* Bi2GaBa7O2(001) slab in #139, 14.4 Å thin film: PBEsol WF 2.56 eV
* Sc3La2(11-20) slab in #166, 5.1 Å thin film: HSEsol WF 2.95 eV
* In2ZnPd2(100) slab in #127, 6.9 Å thin film: optPBE-vdW WF 4.47 eV
* CuNiCa2(11-20) slab in #160, 8.1 Å thin film: mBEEF WF 3.03 eV
* AlZn5Cu6(010) slab in #65, 18.9 Å thin film: HSE06 WF 4.76 eV
* TiLiRb2Cl6(10-10) slab in #164, 12.1 Å thin film: PBEsol WF 3.38 eV
* RhTeS2(11-20) slab in #166, 3.5 Å thin film: HSE06 WF 5.22 eV
* Au2Ba3Ge4, (001) film, with a thickness of about 9 Å, orientation given in the ordered crystal's own axes: HSE03 WF 3.28 eV
* FeCu8 in I4/mmm, (001) surface, 5.3 Å film: HSE06 (remark: not the ground state) WF 4.39 eV
* K2MgCoH6 in P-3m1, (11-20) surface, 8.6 Å film: r2SCAN+rVV10 WF 2.56 eV
* W3TaSi8(001) slab in #12, 11.9 Å thin film: PBEsol WF 4.38 eV
* Ni2Co6Fe(010) slab in #71, 11.0 Å thin film: r²SCAN WF 4.48 eV
* Al3NbTi2(10-10) slab in #164, 7.8 Å thin film: PBEsol WF 4.08 eV
* Al4Co2Ru3Ta(010) slab in #38, 8.4 Å thin film: PBEsol WF 4.77 eV
* ZnIrCrTi(110) slab in #216, 6.4 Å thin film: PBEsol WF 4.61 eV
* Ga2Ni3Ba(100) slab in #2, 8.2 Å thin film: vdW-DF WF 2.31 eV
* Al4Ir2Mn(0001) slab in #166, 6.7 Å thin film: PBEsol+SOC WF 4.11 eV
* CoRu3WSi5(110) slab in #99, 4.1 Å thin film: HISS WF 4.93 eV
* Co3Pt in I4/mmm, (100) surface, 5.4 Å film: PBEsol WF 5.01 eV
* AlZnMg3(110) slab in #12, 4.2 Å thin film: PBEsol WF 3.49 eV
* CoLa4Cl5(100) slab in #12, 16.0 Å thin film: PBEsol WF 2.46 eV
* BiAgCa(10-10) slab in #186, 8.3 Å thin film: LDA WF 4.44 eV
* TaLiO3(010) slab in #63, 11.3 Å thin film: LDA WF 5.65 eV
* Zr2Hf2S5Te3 in #6, sheet, thickness of 3 layers: SCAN+rVV10 (remark: doubtful) WF 5.15 eV
* CaRu2C2 in I4/mmm, (100) surface, 5.7 Å film: HISS+SOC WF 4.39 eV
* PbSn5Te6 in C2/m, (010) surface, 20.1 Å film: PBEsol WF 4.39 eV
* Al2PtIrMg4(11-20) slab in #187, 10.8 Å thin film: PBEsol WF 4.20 eV
* ordered Mg2.5Zn0.5Ga2(110) slab in #123, 9.3 Å thin film: rMS-RPBEl (remark: doubtful: the cells may differ in a second way, such as a distortion that only some of them made, so their differences needn't come from the stated change) WF 3.76 eV
* MoW2Nb(110) slab in #225, 4.5 Å thin film: PBEsol WF 4.52 eV
* V3Ti(001) slab in #63, 8.4 Å thin film: HSE06 WF 4.62 eV
* NiS2, (100) film, about 9 Å thick, with Te for the outermost S: HSE06 WF 4.50 eV
* Ru3Nb(100) slab in #139, 3.8 Å thin film: LDA WF 4.50 eV